According to PBE, La3GdPt4Bi4 (P-43m) has a density of 10.93 g cm⁻³, a mean nearest-neighbor separation of 2.979 Å, a cell parameter a of 6.929 Å, an average distance from Gd to its 4 nearest neighbors of 2.935 Å and an average distance from La to its 4 nearest neighbors of 3.023 Å.

At the PBEsol level, WHfTi2O8 (P2) shows a density of 6.583 g cm⁻³, a mean nearest-neighbor separation of 1.960 Å, a cell parameter a of 5.473 Å, a unit cell dimension b of 5.479 Å, a unit-cell parameter c of 5.630 Å and a β angle of the conventional unit cell of 118.9 degrees.

At the PBEsol level, CaLiHSiO4 (P21, no. 4) shows a density of 2.725 g cm⁻³, a mean nearest-neighbor separation of 1.584 Å, a cell parameter a of 5.304 Å, a unit cell dimension b of 6.597 Å, a unit-cell parameter c of 5.335 Å and a β angle of the conventional unit cell of 113.8 degrees.

At the r2SCAN level, Mg3Sr (P63/mmc, no. 194) shows a density of 2.222 g cm⁻³, a mean nearest-neighbor separation of 3.283 Å, a cell parameter a of 7.193 Å, a unit-cell parameter c of 5.355 Å, an average distance from Sr to its 12 nearest neighbors of 3.569 Å and an average distance from Mg to its 12 nearest neighbors of 3.473 Å.

At the PBEsol level, BaTeS2 (P-421m) shows a density of 5.357 g cm⁻³, a mean nearest-neighbor separation of 2.676 Å, a cell parameter a of 7.210 Å, a unit-cell parameter c of 3.924 Å, an average distance from Te to its 2 nearest neighbors of 2.477 Å and an average distance from S to its 2 nearest neighbors of 2.777 Å.

At the PBEsol level, Pd2NiPt2 (Cm, no. 8) shows a density of 15.70 g cm⁻³, a mean nearest-neighbor separation of 2.679 Å, a cell parameter a of 8.537 Å, a unit cell dimension b of 3.828 Å, a unit-cell parameter c of 6.044 Å and a β angle of the conventional unit cell of 134.9 degrees.

According to PBE, Al2Ga2InSbAs4 (Cm, no. 8) has a density of 4.659 g cm⁻³, a mean nearest-neighbor separation of 2.521 Å, a cell parameter a of 13.90 Å, a unit cell dimension b of 4.195 Å, a unit-cell parameter c of 10.26 Å and a β angle of the conventional unit cell of 119.6 degrees.

According to r2SCAN, vacancy-ordered double perovskite ZrCs2Cl6 has a density of 3.261 g cm⁻³, a mean nearest-neighbor separation of 2.754 Å, a cell parameter a of 10.51 Å and an average distance from Cs to its 12 nearest neighbors of 3.718 Å. As measured, ZrCs2Cl6 (Fm-3m) has a density of 3.33 g/cm³ (cubic) and a = 10.407 Å (cubic).

According to r2SCAN, NbTaScYO8 (P2, no. 3) has a density of 6.094 g cm⁻³, a mean nearest-neighbor separation of 1.960 Å, a cell parameter a of 4.986 Å, a unit cell dimension b of 5.658 Å, a unit-cell parameter c of 5.183 Å and a β angle of the conventional unit cell of 93.27 degrees.

At the PBEsol level, Bi8O8Te3Se (C2/m, no. 12) shows a density of 9.640 g cm⁻³, a mean nearest-neighbor separation of 2.529 Å, a cell parameter a of 11.17 Å, a unit cell dimension b of 11.17 Å, a unit-cell parameter c of 6.838 Å and a β angle of the conventional unit cell of 114.0 degrees.

According to r2SCAN, Zr2SiGeO8 (Pmmm, no. 47) has a density of 5.215 g cm⁻³, a mean nearest-neighbor separation of 1.922 Å, a cell parameter a of 3.030 Å, a unit cell dimension b of 6.505 Å, a unit-cell parameter c of 6.642 Å and an average distance from Zr to its 6 nearest neighbors of 2.049 Å.

According to PBE, SrPbLa4O8 (Amm2) has a density of 6.446 g cm⁻³, a mean nearest-neighbor separation of 2.409 Å, a cell parameter a of 11.69 Å, a unit cell dimension b of 3.609 Å, a unit-cell parameter c of 11.95 Å and an average distance from Sr to its 2 nearest neighbors of 2.465 Å.

At the PBE level, Mo3Fe (Fm-3m, no. 225) shows a density of 9.620 g cm⁻³, a mean nearest-neighbor separation of 2.681 Å, a cell parameter a of 6.191 Å, an average distance from Mo to its 8 nearest neighbors of 2.681 Å and an average distance from Fe to its 8 nearest neighbors of 2.681 Å.

At the PBE level, CSi5 (C2/m) shows a density of 2.557 g cm⁻³, a mean nearest-neighbor separation of 2.031 Å, a cell parameter a of 6.204 Å, a unit cell dimension b of 10.93 Å, a unit-cell parameter c of 6.149 Å and a β angle of the conventional unit cell of 108.3 degrees.

At the PBE level, Nb3Ta3C5N (C2, no. 5) shows a density of 10.21 g cm⁻³, a mean nearest-neighbor separation of 2.140 Å, a cell parameter a of 10.82 Å, a unit cell dimension b of 5.413 Å, a unit-cell parameter c of 5.949 Å and a β angle of the conventional unit cell of 123.2 degrees.

At the PBE level, Cu3NbSeS3 (R3m) shows a density of 4.375 g cm⁻³, a mean nearest-neighbor separation of 2.348 Å, a cell parameter a of 7.973 Å, a unit-cell parameter c of 9.488 Å, an average distance from S to its 4 nearest neighbors of 2.352 Å and an average distance from Se to its 4 nearest neighbors of 2.496 Å.